Simulation summary

crystal; symmetry; case; method; result
FeB₄O₇; P2₁/m; at T = 600 K; r2SCAN+U; "κ_lat 6.0 W m⁻¹ K⁻¹; isotopically pure lattice thermal conductivity 6.1 W m⁻¹ K⁻¹; lattice thermal conductivity at a grain size of 100 nm 5.3 W m⁻¹ K⁻¹; thermal diffusivity α (lattice only) 1.4 mm²/s; CV 4.31 MJ/(m³ K); heat-capacity-weighted mean anharmonic linewidth relative to frequency (%) 2.4"
Ga2GeTe; I-42d; at 300 K; r2SCAN+rVV10; "κ_lat 11 W m⁻¹ K⁻¹; isotopically pure lattice thermal conductivity 11 W m⁻¹ K⁻¹; lattice thermal conductivity at a grain size of 100 nm 5.2 W m⁻¹ K⁻¹; thermal diffusivity α (lattice only) 7.0 mm²/s; CV 1.50 MJ/(m³ K); heat-capacity-weighted mean anharmonic linewidth relative to frequency (%) 0.90"
Ba₃BiB₃O₉; R3̄; at T = 300 K; r²SCAN; "a-axis lattice thermal conductivity 0.87 W m⁻¹ K⁻¹; lattice thermal conductivity κl in the b direction 0.87 W m⁻¹ K⁻¹; lattice thermal conductivity along the c axis 1.2 W m⁻¹ K⁻¹"
AgGaO2; Pna21; at 300 K; r²SCAN; "a-axis lattice thermal conductivity 0.74 W m⁻¹ K⁻¹; lattice thermal conductivity κl in the b direction 1.0 W m⁻¹ K⁻¹; lattice thermal conductivity along the c axis 0.88 W m⁻¹ K⁻¹"